compound	symmetry	system	functional	remark	result
zinc-blende InP	-	interstitial H (H_i), μ_tot(q = 0) = 1 μB, μ_tot(q = -1) = 0 μB, q = 0 in a metastable atomic configuration	HSE06 + one-dimensional multiphonon theory	one charge is never the lowest (negative U); from an extrapolated curve; other routes probably dominate; such values missed their lab check badly, and real capture can be far faster	direct multiphonon-emission cross section for valence-band hole capture at 300 K, q = -1 9.1e-15 cm²; direct multiphonon-emission cross section for valence-band hole capture at 150 K, q = -1 1.7e-14 cm²; direct multiphonon-emission cross section for valence-band hole capture at 450 K, q = -1 5.9e-15 cm²; nonradiative hole capture coefficient at 300 K, direct multiphonon emission, for a centre initially in charge state -1 1.3e-07 cm³/s; Ea(σp) near 300 K, q = -1 before capture -0.03 eV
a single Pt adatom on Pt(111)	-	-	PBEsol	the same calculation in r2SCAN+rVV10 missed its lab check on metal adatoms	Eb of the adatom relative to the free atom (negative = bound) -4.994 eV
W at the (20-21)[1-210] symmetric tilt grain boundary in hcp Ru	-	one solute atom per 0.72 nm²	r2SCAN	not checked against measurements; the host has moments that may be an artifact	energy change on moving the solute from a substitutional site in bulk Ru to the free-surface site where cleavage leaves it 0.12 eV
polar orthorhombic (Pca21) Hf0.5Zr0.5O2 with Ga on 18.8% of the cation sites and compensating vacancies on 4.69% of the O sites	-	stress-free, one quasi-random Hf13Zr13Ga6O61 cell	r2SCAN+rVV10	-	ρ 7.701 g/cm3; effective polar phonon frequency 296 cm⁻¹
(Li, Ga)-codoped w-ZnO with Li on 4.17% and Ga on 4.17% of cation sites	-	σ = 0, monodomain, single SQS configuration, Zn44Li2Ga2O48	r2SCAN+rVV10	not checked against measurements	piezoelectric stress constant e33 1.32 C m⁻²; piezoelectric stress constant e31 -0.67 C m⁻²; piezoelectric stress constant e15 -0.52 C m⁻²; e31,f piezoelectric coefficient of a substrate-clamped film -1.35 C m⁻²
alpha-GaN	-	Gd atom occupying a Ga lattice site (Gd_Ga), isotropic average, with 1e20 neutral defects per cm³	r2SCAN + T-matrix and Boltzmann transport	this method missed its lab check	lattice thermal conductivity at 300 K with defect scattering from the mass difference only 130 W/mK; lattice thermal conductivity κL at 300 K including only the force-constant perturbation of the defect 129 W/mK
second transition state in the aqueous cleavage of the Si-C bond of Si(CH2SiH3)F2-CH2SiH3 (a cluster model of SiC or SiCO) by HF	-	3 further explicit waters, etchant at 1 mol/L, associative path; at this point: Si-C breaks and 2 H transfers	ωB97M-V/SMD//B3LYP-D4	-	Wiberg bond index of the Si–C bond to the leaving group 0.51; central Si atomic charge (IAO) 1.85 e; IAO charge on the leaving C -1.08 e
interstitial H in amorphous In-Ga-Zn oxide (In:Ga:Zn = 1:1:2)	-	mean over samples, Fermi level at the conduction band minimum, against ½H2	HISS	a learned potential made the glass; the activation energy is too high, to judge by measurements	formation plus migration energy for long-range diffusion, from the lowest-energy site, charge state +1 0.66 eV
amorphous Al2O3 with 7.2×10¹⁴ OH/cm²	-	reaction O-H* + Ru(tmm)(CO)3 → O-Ru(CO)3(tmm·H)* (Ru(tmm)(CO)3 = tricarbonyl(trimethylenemethane)ruthenium) at a full inhibitor layer of butylphosphonic acid (bound by BuPO3H2 + OH* → PC4H10O3* + H2O; 5.4 per nm²), less one molecule per cell,, cell footprint 1.11 nm², gas pressure set to 10 Pa	transition-state theory on HSE06-D3(BJ)//r2SCAN+rVV10	not checked against measurements; from a constrained structure, not a true saddle; one patch of a glass that a learned potential made; the reference layer relaxed to a lower form; the slab has a lower form; with estimated vibrations	log10 of the rate constant from the adsorbed state in s⁻¹ at 250 °C -57.7
Cl + Hf system (two neutral atoms in free space)	-	lowest state found, φ defined by V(r) = (Z_1Z_2e²/4πε_0r)φ(r)	scalar-relativistic r2SCAN	not checked against measurements	V(r)/[Z₁Z₂e²/(4πε₀r)] at a separation of 0.3 Å 0.122; V(r)/[Z₁Z₂e²/(4πε₀r)] at a separation of 0.35 Å 0.0949; V(r)/[Z₁Z₂e²/(4πε₀r)] at a separation of 0.4 Å 0.0751; V(r)/[Z₁Z₂e²/(4πε₀r)] at a separation of 0.45 Å 0.0595; V(r)/[Z₁Z₂e²/(4πε₀r)] at a separation of 0.5 Å 0.0473; V(r)/[Z₁Z₂e²/(4πε₀r)] at a separation of 0.6 Å 0.0308
substitutional fluorine impurity (F_O) in amorphous In-Ga-Zn-O of composition In:Ga:Zn = 1:4:1	-	threefold O site in the pristine host, with Ga at 1.91 Å, Zn at 1.92 Å and In at 2.44 Å	HSE06	a learned potential made the glass; not checked against measurements; one site in one model	energy change on filling the oxygen vacancy from ½F2 (charge 0 before and +1 after, Fermi level at the conduction band edge, negative if favourable) -4.64 eV; energy change on filling the oxygen vacancy from ½F2 (charge +2 before and +1 after, Fermi level at the conduction band edge, negative if favourable) -4.39 eV
α-cristobalite SiO2(101) with 4.9 single silanols per nm²	-	etch step (*CH2)(*O)2SiF + HF(g) + H2O(g) → (*CH2)(*O)SiF2 + *OH + H2O(g) (HF breaking the Si-O back bond, with H2O as the proton's relay; CH2 in place of one of the site's O neighbours), 1.63 nm² cell	transition-state theory on HSE06-D3(BJ)//r2SCAN+rVV10 with a ωB97M-V cluster correction	r2SCAN+rVV10 missed its lab check on barriers; the products lie above the transition state	base-10 logarithm of the first-order rate constant in s⁻¹ for reaction of the adsorbed reactant at 25 °C -13.8; base-10 logarithm of the first-order rate constant in s⁻¹ for reaction of the adsorbed reactant at 250 °C -3.2; base-10 logarithm of the first-order rate constant in s⁻¹ for reaction of the adsorbed reactant at 600 °C 2.3
tetragonal P42/nmc HfO2 with Sc and Ta substituting 6.25% and 6.25% of the cations, respectively	-	stress-free, Hf28Sc2Ta2O64 SQS supercell, one configuration	r2SCAN+rVV10	-	effective coordination number of Sc 6.0; mean bond length around Sc 2.138 Å; effective coordination number of Hf 6.5; mean bond length around Hf 2.131 Å; effective coordination number of Ta 5.8; mean bond length around Ta 2.006 Å
free-standing (-111) slab of monoclinic (P21/c) ZrO2 with 3 cation layers	-	clean surface	r2SCAN+rVV10	this method missed its lab check	percentage change from bulk in the separation of cation layers 1 and 2 (labelled from the surface inwards, mean of upper and lower faces) 0.6 %
monoclinic HfZrO4	Pc, No. 7	vacancy–vacancy complex (Vac_Hf–Vac_O), polar orthorhombic phase, Hf and Zr in alternate (001) planes, charge -3, spin 1/2, on the O site with 2 Hf and 1 Zr at a mean 2.11 Å, about C1 symmetry, nucleus: Zr with 6 O at 2.02 to 2.28 Å, with the most spin	r2SCAN on HSE06 geometries	hardly checked against measurements for such a metal; the orbital term is left out, and may be large; the isotropic part lacks core polarization; in a test radical the isotropic part was over 25% off the all-electron value	b(⁹¹Zr) (axial hf coupling, A∥ = a + 2b) -11.9 MHz
bare W(110) surface	-	reaction HfCpCl3 → Hf(C5H5)Cl2* + Cl* (HfCpCl3 = trichloro(cyclopentadienyl)hafnium) at a full inhibitor layer of acetylacetone (enol) (bound by Hacac → C5H7O2* + ½ H2; 2.7 per nm²), less one molecule per cell,, cell footprint 1.48 nm², gas pressure set to 10 Pa	transition-state theory on optB88-vdW//r2SCAN+rVV10	not checked against measurements; the product can fall back, so it assumes a further step that takes 1 s; with estimated vibrations	log10(r_net / s⁻¹) per site at 150 °C, competing reactions neglected -2.2; log10(r_net / s⁻¹) per site at 250 °C, competing reactions neglected -1.8; log10(r_net / s⁻¹) per site at 350 °C, competing reactions neglected -1.5
As DB (AsGaIn back-bonded) near Al2O3/In0.5Ga0.5As(001) with As termination	-	0.9 Å deep in In0.5Ga0.5As, interface 1, top As-terminated In0.5Ga0.5As(001)/Al2O3 interface	r2SCAN	one site in one model; one charge is only metastable; the carrier is trapped on other atoms nearby; the same calculation in HSE06 failed its lab check on Si and SiC	energy of the 0/-1 transition level relative to the valence-band edge of In0.5Ga0.5As -0.07 eV
gaseous ScCl3(OH2)	-	name: aquatrichloroscandium	binary-encounter-Bethe (BEB) theory on Hartree-Fock orbitals with an ωB97M-V threshold	not checked against measurements; Hartree-Fock's electronic state may differ from DFT's	total ionisation cross section σ_ion for 12 eV electrons 0.108 Å²; total ionisation cross section σ_ion for 15 eV electrons 1.96 Å²; total ionisation cross section σ_ion for 20 eV electrons 5.53 Å²; total ionisation cross section σ_ion for 30 eV electrons 10.1 Å²; total ionisation cross section σ_ion for 50 eV electrons 13.8 Å²; total ionisation cross section σ_ion for 70 eV electrons 14.5 Å²
a free-standing (100) film of 6 cation layers cut from β (C2/m) Ga2O3	-	indexed on a 12.2 × 3.0 × 5.8 Å cell, 2×1 cell, with 2 H2O taken up on each face per 35 Å² cell	one-shot HSE06 on r2SCAN+rVV10 orbitals and geometries	not checked against measurements; sensitive to the arrangement of H; the k-mesh can miss a band edge	depth of the valence band maximum below the higher of the two surface vacuum levels 7.29 eV; ionisation potential referenced to the lower of the two faces' vacuum levels 6.88 eV; χ (face with higher E_vac) 3.04 eV; electron affinity (E_vac − EC), lower-E_vac surface 2.63 eV; computed energy gap (counting any surface states) 4.25 eV
lone rhodium adatom at a B step on Rh(111) whose edge has manganese in every second site	-	-	r2SCAN+rVV10	this method missed its lab check on barriers; the adatom is metastable, as it's lower once it enters or rearranges the surface; the added element's arrangement is assumed	upper-terrace diffusion barrier (hopping) 0.209 eV; diffusion barrier for hopping along the lower step edge 0.612 eV; step-down diffusion barrier via the hopping mechanism, relative to the upper-edge site 1.010 eV; saddle-point energy for hopping down the step relative to the terrace-diffusion saddle point 0.761 eV; Ea for step descent by exchange (initial state at the upper step edge) 0.040 eV; EES (exchange), descent saddle relative to terrace saddle -0.208 eV
Si-N bond scission by aqueous HF in Si(NHSiH3)2(NH2)-NHSiH3 (a model cluster for Si3N4)	-	3 additional explicit water molecules, 1 M etchant, associative mechanism	ωB97M-V/SMD//B3LYP-D4	this method missed its lab check; probably overstates the barrier, as another protonated group would leave first; ωB97M-V's Si-N barriers are far below those from measured etch rates	largest free energy barrier at 25 °C measured from the reactants or any preceding minimum 71.0 kJ mol⁻¹; decadic logarithm of the Eyring–Polanyi rate per bond in s⁻¹ at 25 °C with etchant at 1 mol dm⁻³ 0.4; log k2 (Eyring, per bond, k2 in M⁻¹ s⁻¹, 25 °C, infinite dilution) 8.1
yttrium-doped wurtzite GaN (33.3% of cation sites)	-	(0001) film, +3% biaxial strain, Ga32Y16N48 SQS cell, homogeneous polarization switching via the h-BN-like structure	r2SCAN	-	spontaneous polarization Ps (half the switched charge along c) 90.9 μC cm⁻²
bare Mo(110)	-	reaction Mo(C6H6)2 → C12H11Mo* + H* (by C-H scission), 1.12 nm² cell, gas at 10 Pa	transition-state theory on r2SCAN+rVV10	this method missed its lab check on sticking probabilities; a structure isn't fully relaxed; crowded by its periodic images	log10 of the reaction probability per surface collision at 250 °C 0.0
gas-phase reaction Ca(OMe)2 → CaH(OMe) + HCHO	-	-	ωB97M-V//PBE0-D3(BJ)	not checked against measurements	ΔH_298K for the reaction 241.4 kJ mol⁻¹; reaction Gibbs energy, ΔrG, at T = 298 K and p = 1 bar 194 kJ mol⁻¹; reaction Gibbs energy, ΔrG, at T = 500 K and p = 1 bar 160 kJ mol⁻¹; reaction Gibbs energy, ΔrG, at T = 700 K and p = 1 bar 126 kJ mol⁻¹
gas-phase negative ion formation via e⁻ + SeOF2 → SeF2 + O⁻	-	-	CCSD(T)//ωB97X-D3(BJ)	not checked against measurements	thermodynamic energy threshold E_thr at 0 K 3.15 eV
monoclinic (P21/c) HfO2 with Si on 6.25% of the cation sites	-	clamped to the polar phase's (001) plane at +1% biaxial strain, in its own lowest orientation, one quasi-random Hf30Si2O64 cell	r2SCAN+rVV10	-	V per cation 33.89 Å³; average in-plane normal stress, (σ1 + σ2)/2, tension positive -2.2 GPa
C at the Rh/TaN coincidence phase boundary, (111) plane of Rh against the Ta-terminated (0001) plane of WC-type TaN	-	one solute atom per 1.00 nm², with TaN strained 1.5% and 1.5% to fit a 16:13 surface-cell match at 13.9° rotation	r2SCAN	this method missed its lab check; an idealized interface, with no sites tried inside the TaN; the host has moments that may be an artifact; the conductor would break within itself first	Rice-Wang ΔW_sep per solute, solute retained on the cleaved TaN surface (< 0 embrittling) -0.92 eV; change in ideal work of separation per unit area on solute segregation, solute remaining on the TaN surface -0.15 J/m^2
Cu(cyclo[CH2CH2CHCHCH2CHCHCH]) adsorbed on Al-terminated θ-CuAl2(001)	-	-	rev-vdW-DF2	-	net adsorbate charge (Bader partitioning of the electron density) -2.50 e; adsorption-induced work function shift Δφ for a surface area of 1.46 nm² per adsorbate -0.33 eV; largest harmonic frequency of the adsorbed species 3029 cm⁻¹
an isolated pair of neutral Cl and Pb atoms	-	lowest electronic state found, spin-unrestricted	scalar-relativistic r2SCAN	-	number of excess majority-spin electrons at a distance of 0.3 Å 1; number of excess majority-spin electrons at a distance of 0.35 Å 1; number of excess majority-spin electrons at a distance of 0.4 Å 1; number of excess majority-spin electrons at a distance of 0.45 Å 1; number of excess majority-spin electrons at a distance of 0.5 Å 3; number of excess majority-spin electrons at a distance of 0.6 Å 3
Al adatom on fcc Al(110)	-	non-reconstructed surface	r2SCAN + transition-state theory with r2SCAN vibrations	this method missed its lab check; this ideal face wouldn't be stable in equilibrium	log10 of the defect diffusivity along [-110] in cm²/s at 300 °C -6.3
RuAl	Pm-3m	free-standing 1.05 nm thick (110) film, 5 atomic layers, with 7.9 H atoms/nm² adsorbed in an ordered layer on the top face	RPBE on rescaled r2SCAN geometries	not checked against measurements	surface binding energy per adsorbed H atom with respect to ½ H2 (negative if favourable, not ZPE-corrected) -0.59 eV
intermediate formed when TiBr4 undergoes gas-phase ligand exchange with Al(CH3)3 to yield Ti(CH3)Br3 and Al(CH3)2Br	-	spin singlet, original and newly formed bonds coexisting	ωB97X-D3(BJ)	-	entropy change from the isolated reactants at 298 K and 1 bar -186.5 J/(mol K); internuclear distance R(Ti–Al) of the additional bond between the two reactant fragments 2.64 Å; Mayer bond order (MBO) of the additional Ti–Al bond linking the reactants 0.25; internuclear distance R(Ti–C) of the additional bond between the two reactant fragments 2.46 Å; Mayer bond order (MBO) of the additional Ti–C bond linking the reactants 0.49; Hirshfeld partial charge summed over the first reactant's atoms -0.12 e